First-principles data

CuNi5 (space group P-6m2), -0.75% biaxial strain in the (0001) plane by GGA-PBEsol => strain energy E_s 1.462 meV/atom, average in-plane stress (tensile positive) -3.285 GPa
Cl5RbZn2 (space group C2) by WC => E_f -1.48 eV/atom
FeMnSn (space group Pnma) by r²SCAN => theoretical E_gap 0.00 eV
ordered LaPd2Ga0.5Al1.5 (space group P-4m2) by GGA-PBEsol => E_f -0.84 eV/atom
B2GaIr2 (space group I4/mmm) by GGA-PBEsol => D(E) averaged from about 0.2 eV below to about 0.2 eV above E_F 0.423 states/eV per atom
CH8N4O4Se (space group P-1) by optB88-vdW => theoretical E_gap 4.28 eV
CaGe2PdRu (space group I-4m2) by MACE-MPA-0 (machine-learned potential) => VRH shear modulus G 37.64 GPa, Hill-averaged Young's modulus 99.43 GPa, elastic modulus C11 138.5 GPa, elastic modulus C12 58.86 GPa, elastic modulus C13 76.90 GPa, elastic modulus C33 130.8 GPa
La3MgN (space group Pmmm), -1% biaxial strain in the (010) plane by HSE12s => average volume per atom 28.1 Å³ per atom
ordered HgS0.5Se0.25Te0.25 (space group I-42m) by PET-MAD-S 1.6 (machine-learned potential) => E_f -0.21 eV/atom
As7Ga6Y (space group R3m) by r²SCAN => effective mass of electrons 0.07 m0
Co6CuTa (space group P4/mmm), +2% uniaxial strain along [001] by PBEsol+DMFT => maximum long-time d-shell magnetic moment in the paramagnetic phase 0.900 μB, maximum equal-time d-shell moment 1.627 μB, quasiparticle mass enhancement 2.070
Co3CuS4Se4 (space group C2/m) by DFT-LDA => D(E) averaged from about 0.4 eV below to about 0.4 eV above E_F 0.653 states/eV per atom
Al2IrMg4Pt (space group P-6m2), +2% biaxial strain in the (0001) plane, other dimensions held by r²SCAN => D(E) averaged from about 0.2 eV below to about 0.2 eV above E_F 0.474 states/eV per atom, average in-plane stress (tensile positive) 5.152 GPa
AlMoRu (space group P-6m2) by HSE => average volume per atom 14.3 Å³ per atom
CSi2 (space group P3m1) by PET-MAD-S 1.6 (machine-learned potential) => average volume per atom 12.7 Å³ per atom
BaBrO6Rh (space group P312), on the lattice of BaRhO6I by GGA-PBEsol (remark: doubtful: two programs disagree under PBEsol) => theoretical lowest direct bandgap 0.349 eV